Ir(CH2CHCHCH2)Cp adsorbed on Ir(211) precovered with 7.7 NH per nm², 1.82 nm² cell by r2SCAN+rVV10//rev-vdW-DF2 (remark: the same calculation in rev-vdW-DF2 missed its lab check on clean surfaces) => formation energy (against Ir(CH2CHCHCH2)Cp(g)) -2.48 eV, adsorption energy relative to that on the clean surface (positive = destabilized) 2.63 eV